Computed values

1. the Σ5 (430)/(100)[001] asymmetric tilt grain boundary in diamond-cubic Ge: DFT (r2SCAN) shortest Ge-Ge distance 2.41 Å